DFT results

entrance-channel complex of the gas-phase RhCl3 + H2O2 → Rh(OOH)Cl2 + HCl protolysis, multiplicity: singlet by ωB97X-D3(BJ) => d(Rh–Cl) for the bond broken by the reaction 2.20 Å, MBO of the Rh–Cl bond that breaks in the reaction 1.00, d(H–O) for the bond broken by the reaction 0.98 Å, MBO of the H–O bond that breaks in the reaction 0.92, r(Rh–O) for the bond made in the reaction 2.15 Å, Mayer bond order (MBO) of the Rh–O bond created during the reaction 0.37
protolytic cleavage of a ligand from RhCl3 by (CH3)3CNH2 yielding Rh((CH3)3CNH)Cl2 and HCl in the gas phase by ωB97X-D3(BJ) (remark: a ground state's spin is unsure) => reacting Rh-Cl bond length in reactant 1 2.16 Å, MBO(Rh–Cl) for the reacting bond in the first reactant 1.09, Hirshfeld charge of Rh in the first reactant 0.47 e